silicon, Hfᵢ, total magnetization (μB): 2 for q = +2, 3 for q = +1; HSE06 (remark: the spin is unsure; such barriers missed their lab check, and real ones can be far lower); Marcus barrier for conduction-band electron capture by the +2 charge state: 1.68 eV; ΔEb for h⁺ capture (Marcus), initial charge state +1: 0.23 eV
monoclinic hafnium oxide, Au_{Hf}, total spin moment of 0 μB in the +1 charge state and 1 μB in the 0 charge state, with a metastable structure in the 0 charge state; DD-r2SCAN (remark: one charge is never the lowest (negative U); such barriers missed their lab check, and real ones can be far lower); Marcus barrier for conduction-band electron capture by the +1 charge state: 1.97 eV